formula & case & method & remark & result \\
\hline
clean (10-10) surface of InN & reaction N2H4(g) → NH2* + NH2* (dissociative adsorption; NH2 goes to the N atom and NH2 to the In atom) at two bonded surface atoms (bare In and bare N), 1.61 nm² cell & r²SCAN+rVV10 & not checked against measurements & adsorption energy before reaction (negative if bound) -1.92 eV; reaction energy (from the separated reactants to the product) -2.18 eV \\
fluorinated (0001)-oriented alpha-phase Al2O3, fluorine areal density 15.3×10¹⁴ cm⁻² & ligand transfer F* + SiFCl3 → Cl* + SiF2Cl2, which hands Cl to a top Al atom (originally bonded to 3 O and 3 F), 1.37 nm² cell & rev-vdW-DF2//r²SCAN+rVV10 & not checked against measurements & adsorption energy before reaction (negative if bound) -0.25 eV; reaction energy (from the separated reactants to the separated products, in the surface's lowest form found) 0.61 eV \\
amorphous InGaZnO4 with 6.9 OH per nm² & reaction O-H* + Si2H6 → O-SiH3* + SiH4 (first ligand exchange), 1.16 nm² cell & RPBE//r²SCAN+rVV10 & not checked against measurements; one patch of a glass that a learned potential made & adsorption energy before reaction (negative if bound) 0.23 eV; reaction energy (from the separated reactants to the separated products) -0.74 eV; reaction energy (from the separated reactants to the separated products, at the best site found) -0.74 eV; reaction energy (from the separated reactants to the adsorbed products, before desorption) -0.46 eV; desorption energy of the gaseous product -0.28 eV \\
a-SiO2 surface with an areal OH density of 4.1 × 10¹⁴ cm⁻² & reaction O-H* + MgCp2 → O-Mg(C5H5)* + CpH (first ligand exchange), 1.45 nm² cell & HSE06-D3(BJ)//r²SCAN+rVV10 with a ωB97M-V cluster correction & not checked against measurements; a ligand has slipped in that state; one patch of a glass that a learned potential made; the reference surface relaxed to a lower form & adsorption energy before reaction (negative if bound) -1.11 eV \\